CaMgPH [R-3m, no. 166], -1% (0001) biaxial strain by hybrid DFT (HSE06) → theoretical direct band gap 3.146 eV, hole eff. mass (directional harmonic avg.) 0.410 m0, energy difference ΔE with respect to the unstrained lattice 1.689 meV atom⁻¹, average in-plane stress (tensile positive) -1.392 GPa